formula & symmetry & case & lab value & functional & remark & result \\
\hline
Rh2Si & Pnma, #62 & (111)-oriented surface, outer planes as cut: Rh/Rh/Rh/Rh at depths of 0.0/0.1/0.3/0.5 Å, axes: 5.5 × 3.9 × 7.4 Å & - & optB88-vdW//rev-vdW-DF2 & not checked against measurements & work function 4.63 eV \\
C/Ru(0001) adsorption system (θ_C = 1/4 ML) & - & - & - & RPBE & the added element's arrangement is assumed & work function 5.29 eV \\
dinickel silicide & Pnma, #62 & (001)-oriented surface, outer planes as cut: Si/Ni/Ni/Si at depths of 0.0/0.4/1.2/1.6 Å, axes: 5.0 × 3.7 × 7.0 Å & Ni2Si (Pnma): work function 4.94 eV & optB88-vdW//rev-vdW-DF2 & not checked against measurements & work function 5.07 eV \\
cobalt & P6_3/mmc, #194 & decohesion at a (0001) layer of phosphorus atoms substituting for cobalt, 4.78 P per nm² or 1 per 4 primitive cells of the plane, neutral cell, cut between atomic planes 1.98 Å apart, with P on the relaxed surface after cleaving & - & PBEsol & - & work function (of the face with P) 4.75 eV \\
tantalum trialuminide & I4/mmm, #139 & (103)-oriented surface, outer planes as cut: Al/Ta/Al/Al at depths of 0.0/0.6/1.1/1.7 Å, axes: 3.8 × 3.8 × 8.6 Å & Al3Ta (phase not stated): work function 3 eV (1500 K, approximate) & optB88-vdW//rev-vdW-DF2 & not checked against measurements & work function 4.56 eV \\
pentatitanium trisilicide & P6_3/mcm, #193 & (0001)-oriented surface, outer planes as cut: Ti2/Ti3Si3/Ti2/Ti3Si3 at depths of 0.0/1.3/2.6/3.8 Å & Ti5Si3 (P63/mcm): work function 3.71 eV & r2SCAN+rVV10//rev-vdW-DF2 & not checked against measurements & work function 3.05 eV \\
tantalum carbide & Fm-3m, #225 & (100)-oriented surface, 15.6 Å slab, relaxed in the 1×1 cell, cut between atomic planes 2.23 Å apart, with Ta and C outermost on both sides & TaC (Fm-3m): work function 3.8 eV & r2SCAN & - & work function 3.58 eV \\
hafnium monosilicide & Pnma, #62 & (001)-oriented surface, outer planes as cut: Hf/Si/Si/Hf at depths of 0.0/0.1/1.2/1.3 Å, axes: 6.9 × 3.8 × 5.2 Å & - & optB88-vdW//rev-vdW-DF2 & not checked against measurements & work function 4.07 eV \\